DFT results

Calculations on L12 Al3Ti (-3% uniaxial strain parallel to [110]) with PBEsol yield a frequency of the lowest Γ-point optical mode (negative values denote imaginary frequencies) of 261.5 cm^-1.

Calculations on C4H8N10O8 (P-1, no. 2) with rVV10 yield a frequency of the lowest Γ-point optical mode (negative values denote imaginary frequencies) of 49.67 cm^-1.

Calculations on Bi2AsTe (R-3m) with PET-OMat-S (machine-learned potential) yield a frequency of the lowest Γ-point optical mode (negative values denote imaginary frequencies) of 45.78 cm^-1.

With PBEsol, we obtain for Au4MgTi (Cmmm, no. 65) a frequency of the lowest Γ-point optical mode (negative values denote imaginary frequencies) of 28.32 cm^-1.

With SevenNet-0 (machine-learned potential), we obtain for Ba4Cu2S5O (C2/m) a frequency of the lowest Γ-point optical mode (negative values denote imaginary frequencies) of -156.9 cm^-1.

Calculations on ordered Ga0.8Al0.2As (I-4, no. 82) ((001) in-plane biaxial strain of +1%) with PBEsol yield a frequency of the lowest Γ-point optical mode (negative values denote imaginary frequencies) of 85.78 cm^-1.

With PET-MAD-S 1.6 (machine-learned potential), we obtain for SnSiP2 (I-42d) a frequency of the lowest Γ-point optical mode (negative values denote imaginary frequencies) of 43.09 cm^-1.

With SevenNet-l3i5 (machine-learned potential), we obtain for Hg3SSnTe3 (P3m1, no. 156) a frequency of the lowest Γ-point optical mode (negative values denote imaginary frequencies) of 16.52 cm^-1.